Calculated properties

Within PBE, TaP [P-6m2] is found to have a density of electronic states g(E) within roughly 0.4 eV on either side of the Fermi level of 0.187 states/eV per atom, a VRH shear modulus G of 127.0 GPa, an E$_{Hill}$ of 315.1 GPa, an elastic constant C$_{11}$ of 292.9 GPa, an elastic constant C$_{12}$ of 118.4 GPa and an elastic constant C$_{13}$ of 155.3 GPa.

The (10-10) surface of AuAgSn2 [P-3m1] (11.2 Å film) was studied in LDA, where its E$_{vac}$ − E$_F$ equals 4.56 eV.